Fr₂ScInCl₆ (space group Fm3̄m, #225), (110) slab, slab thickness = 7.7 Å by r²SCAN → E_surf 0.12 J m-2
NaMg2AlS4 (space group I-42m), (100) surface, 12.0 Å film by BLYP (remark: doubtful: it includes the strain energy of another functional's geometry) → E_surf 0.64 J m-2
Ta₂Mo₅ (space group I4/mmm, #139), (001) slab, slab thickness = 11.1 Å by GGA-PBEsol → E_surf 4.10 J m-2
NaNiO₂ (space group Pmmn, #59), (100) slab, slab thickness = 8.4 Å by MS-B86bl (remark: doubtful: it includes the strain energy of another functional's geometry) → E_surf 1.65 J m-2
ordered Hg₀.₈Zn₀.₂Se₀.₄Te₀.₆ (space group Imm2, #44), (100) slab, slab thickness = 6.6 Å by r²SCAN → E_surf 0.20 J m-2
Fe₄CoPt₃ (space group I4/mmm, #139), (100) slab, slab thickness = 3.8 Å by r²SCAN → E_surf 2.24 J m-2
MoRh₄ (space group I4/m, #87), (110) slab, slab thickness = 12.8 Å by HSE12 (remark: doubtful: it includes the strain energy of another functional's geometry) → E_surf 2.64 J m-2
half-Heusler TiNiSb, (110) slab, slab thickness = 10.4 Å by vdW-DF-C09 (remark: doubtful: it includes the strain energy of another functional's geometry) → E_surf 1.47 J m-2